At the PBE+D3(BJ) level, a neutral native Cl interstitial (Cl$_\text{i}$) in Zn$_2$NCl in P3m1, #156 (under +2% of biaxial strain in the (0001) plane (on the ordered crystal's own axes), 36-atom cell) (remark: doubtful) shows a largest single-site spin moment (m$_{max}$) of 0.577 μB.
According to LAK, C-site P (P$_\text{C}$) (site 2 of 4) in NbSi$_3$C$_4$ in P3m1, #156 (1 in 16) has a density of electronic states g(E) within roughly 0.4 eV on either side of the Fermi level of 0.243 states/eV per atom.
According to PBEsol, a neutral Ge-site vacancy (V$_\text{Ge}$) (site 4 of 5) in ordered Si$_{0.5}$Ge$_{2.5}$N$_4$ in Pm, #6 (28-atom cell) has a cell spin magnetic moment of 4.001 μB.
At the PBEsol level, CdSnSiGeO7 in P1 shows an average electron effective mass of 0.30 m₀.
At the PBE0+D3(BJ) level, the (10-10) surface of wurtzite InAs in P63mc (11.2 Å film) shows a CBM depth below vacuum of 3.71 eV. In the lab, InAs (zincblende, F-43m) shows an electron affinity of 4.9 eV (298 K).
According to PBEsol+D3, the (110) surface of Sn2F3I in Cmcm (8.1 Å film) has a CBM depth below vacuum of 2.70 eV.
According to rev-vdW-DF2, a HgNa(001) slab in Cmcm, #63 (10.7 Å film) (remark: doubtful: it includes the strain energy of another functional's geometry) has a specific surface energy of 0.33 J m-2.
According to PBEsol, a Sn$_2$Ag(110) slab in I4/mmm, #139 (11.4 Å film) (remark: doubtful) has a density of electronic states g(E) within roughly 0.2 eV on either side of the Fermi level of 0.578 states/eV per atom.
According to PBEsol, a neutral H interstitial defect (H$_\text{i}$) in ordered Si$_{0.5}$Ge$_{0.25}$Sn$_{0.25}$ in P3m1, #156 (32-atom cell) has a density of electronic states g(E) within roughly 0.4 eV on either side of the Fermi level of 0.137 states/eV per atom.
According to LDA, an ordered Hf$_{0.4}$Zr$_{0.2}$Ti$_{0.4}$N(010) slab in Imm2, #44 (8.8 Å film) has a density of electronic states g(E) within roughly 0.2 eV on either side of the Fermi level of 0.447 states/eV per atom.
According to vdW-DF-cx, SnPb$_4$Se$_5$ in I4/mmm, #139 (remark: doubtful: it includes the strain energy of another functional's geometry) has a formation energy per atom of -0.60 eV/atom.
At the r2SCAN level, C-site B (B$_\text{C}$) (site 7 of 7) in Si$_8$C$_7$Ge in Pm, #6 (7.14% B) shows a density of electronic states g(E) within roughly 0.4 eV on either side of the Fermi level of 0.028 states/eV per atom.
According to PBE, Ti substituting for Cr in C15 NbCr2 in Fd-3m (1 in 16) has a substitutional energy of -0.06 eV.
According to PBE0@PBE, A-type Y2O3 in P-3m1 has a computed band gap of 6.67 eV. Experimentally, Y2O3 (Ia-3) has a band gap of 5.6 eV (approximate).
According to r2SCAN, a GeSi$_4$C(11$\bar{2}$0) slab in P3m1, #156 (3.6 Å film) (remark: doubtful: it includes the strain energy of another functional's geometry) has a specific surface energy of 0.93 J m-2.
At the PET-OMat-S (machine-learned potential) level, CuAgS$_2$ in P2$_1$/c, #14 (remark: doubtful: it relaxed to a cell whose proportions differ from the given one's by over 8%) shows a Voigt–Reuss–Hill shear modulus of 15.15 GPa and an E$_{VRH}$ of 40.40 GPa.